Computed values

According to ωB97M-V//ωB97X-D3(BJ), the gas-phase fragmentation of Rh(N2) into atomic rhodium and N2 (remark: not checked against measurements; a ground state's spin is unsure; an atom's spin-orbit lowering may be too small) has a bond strength (BDE, 0 K) of 0.96 eV.
At the RPBE//rev-vdW-DF2 level, the elementary step SiClCH3* + * → SiCH3* + Cl* on NiSi2(111) with Si termination (remark: not checked against measurements) shows a reaction energy for separately adsorbed reactants and products of -0.31 eV.
At the a collision-limit estimate on ωB97M-V//PBE0-D3(BJ) level, the gas-phase reaction TaCl(NH2)4 → Ta(NH2)4 + Cl (remark: not checked against measurements) shows a log10 of an upper bound on the high-pressure rate constant in s⁻¹ at 200 °C of -30.0, a log10 of an upper bound on the high-pressure rate constant in s⁻¹ at 300 °C of -21.8 and a log10 of an upper bound on the high-pressure rate constant in s⁻¹ at 400 °C of -16.1.
At the HSE06 on r²SCAN geometries level, an O atom (bonded to 1 In and 2 Zn; 3.26 Å from the defect) at an O vacancy (charge 0; the missing O was bonded to 1 In and 3 Zn; nearest metals Zn at 1.6 Å, Zn at 1.8 Å, In at 1.9 Å, Zn at 2.5 Å and Ga at 3.3 Å) in amorphous InGaZnO4 (a-InGaZnO4) (remark: such values missed their lab check; a learned potential made the glass) shows a ¹⁷O quadrupole coupling C_Q (eQV_zz/h) of 5.50 MHz.